Computed values

r²SCAN + Landauer transport predicts that the Si-terminated fluorite CoSi2(111)/N/Si-terminated fluorite CoSi2(111) junction with 11.4 N atoms/nm² (bottom to top, close-packed rows parallel, leads twinned) (remark: this method missed its lab check on sharp joins of pure metals; an idealized interface; a lower structure may exist) has an ASR (area-specific resistance) of 10.1 fΩ m², a mean probability of electron backscattering at the interface of 89.3 % and a G/A (Landauer) of 0.08861 ×10¹⁵ S/m². rev-vdW-DF2//r²SCAN+rVV10 gives the etch step HF(g) → F (on 1 Ga) + H (on 1 O) (HF splitting its H-F bond, starting over Ga and O) on amorphous InGaZnO4 with an OH coverage of 6.9 nm⁻² (1.16 nm² surface cell) (remark: not checked against measurements; one patch of a glass that a learned potential made; the surface is metastable, as it has a lower form) an adsorption energy before reaction (negative if bound) of -0.77 eV and a ΔE_rxn (separated reactants → product) of -0.76 eV.